DFT results

hexagonal hafnium molybdenum nitride (HfMo$_2$N$_3$) in P6$_3$22, (10-10)-oriented surface, 13.0 Å film | PET-OMat-S (machine-learned potential) | surface energy 2.11 J/m2
Pd5AgZn4 in P4/mmm, (110) surface, 8.2 Å film | AM05 (remark: doubtful) | density of states within about 0.2 eV of the Fermi level 0.304 states/eV per atom
Mg2Pd8Zn in P4/mmm | optB86b-vdW (remark: doubtful: it includes the strain energy of another functional's geometry) | formation energy -0.36 eV/atom
Rb2CrH5 in P4/mmm, neutral Rb vacancy, 32-atom cell | HSE06 (remark: not the ground state) | calculated widest gap near the Fermi level 2.465 eV | calculated gap between filled and empty levels 0.000 eV | net spin moment of the cell 11 μB | largest spin moment on one atom 2.328 μB
cubic barium iron niobium oxide (Ba$_2$FeNbO$_6$) in Fm-3m, $\mathrm{Cl_{O}}$ center, 1 in 24 | r²SCAN (remark: not the ground state; doubtful: the run may have ended in a false, metastable or unconverged electronic or spin state) | calculated widest gap near the Fermi level 0.981 eV | calculated gap between filled and empty levels 0.000 eV
A15 Cr$_3$Ge, $\mathrm{Sb_{Ge}}$ center, 1 in 8 | HSE06 | density of states within about 0.4 eV of the Fermi level 0.521 states/eV per atom
Sr4FeSbO8 in Cmmm, neutral O vacancy (next to 1 Fe), 28-atom cell | r²SCAN (remark: not the ground state) | mean outward shift of the defect site's first shell of neighbours 0.123 Å | largest shift of a host atom 0.147 Å
MgZn5S5Te in P3m1, neutral S-on-Te antisite, 48-atom cell, from the pure elements | r²SCAN | formation energy -1.37 eV
Ba2SrAl2As4 in C2/m | PET-OMat-S (machine-learned potential) | bulk modulus 36 GPa
trigonal zirconium niobium molybdenum sulfide (ZrNb$_2$MoS$_8$) in P3m1, neutral $\mathrm{V_{S}}$ center (site 6 of 8), 36-atom cell, from the pure elements | r²SCAN (remark: doubtful: it includes the strain energy of another functional's geometry) | formation energy 3.02 eV
intermetallic Pd$_4$Au$_5$, (001)-cut slab, about 12 Å thick ({100} on the underlying cubic axes), with Zn for the outermost Au | HSE12 (remark: doubtful) | work function 4.65 eV
Al₅CuPtSr (010) in #44, thickness t = 10.9 Å | HSE06 | calculated band gap 0.00 eV
monoclinic Cd$_6$Te$_5$Se in Cm | PBEsol | hole mass (harmonic mean over directions) 0.159 m_e
tetragonal strontium molybdenum fluoride (SrMoF$_6$) in I4/m | AM05 | net magnetic moment 0.25 μB/atom
tetragonal intermetallic Ti$_3$TaRu$_4$ in P4/mmm, neutral $\mathrm{Ta_{Ti}}$ center (8-fold site), 32-atom cell, from the pure elements | PET-OMAD-S (machine-learned potential) | formation energy 0.80 eV
tetragonal Tl$_2$HgGeTe$_4$(100) surface in I-42m, 12.5 Å film | r2SCAN+SOC (remark: doubtful: it includes the strain energy of another functional's geometry) | surface energy 0.17 J/m2
TaRuCoGa in F-43m | AM05 | density of states within about 0.2 eV of the Fermi level 0.732 states/eV per atom | mean Fermi velocity 2.469 10⁵ m/s | spin polarisation near the Fermi level 19.93 % | largest spin moment on one atom 0.499 μB
La3Pd4Zn4 in C2/m | r2SCAN+SOC | density of states within about 0.4 eV of the Fermi level 0.520 states/eV per atom
orthorhombic yttrium tantalum oxide (YTaO$_4$) in Pmn2$_1$, (100)-oriented surface, 3.5 Å film | HSE06 | surface energy 0.68 J/m2
BaSn2Ge2 in I4/mmm | PBEsol | density of states within about 0.2 eV of the Fermi level 0.368 states/eV per atom
tetragonal LaBiO$_2$I$_2$ in P4mm | rev-vdW-DF2 | median energy of the optical transitions 5.029 eV
Ti2TaRu6Al3 in P-3m1, (10-10) surface, 3.7 Å film | HSE06 | work function 4.28 eV
CrCoP in Pnma, Te substituting for P, 1 in 8 | PBEsol | density of states within about 0.4 eV of the Fermi level 0.955 states/eV per atom | spin polarisation near the Fermi level 31.34 % | net spin moment of the cell 15.38 μB | largest spin moment on one atom 1.723 μB
monoclinic Ag$_2$ZnAsSe$_2$S$_2$ in C2 | BEEF-vdW | density of states within about 0.4 eV of the Fermi level 0.308 states/eV per atom